Simulation summary

PET-MAD-S 1.6 (machine-learned potential) gives 4H-carborundum (ε_biax = +0.5% in the (10-10) plane) an energy difference ΔE with respect to the unstrained lattice of 0.746 meV/atom and an average in-plane normal stress (+ tensile, − compressive) of 2.392 GPa.
DFT-PBEsol gives MgCd3SeTe3 [R3m] (+1.2% shear strain between [11-20] and [0001]) an energy difference ΔE with respect to the unstrained lattice of 0.175 meV/atom and a τ_shear of 0.145 GPa.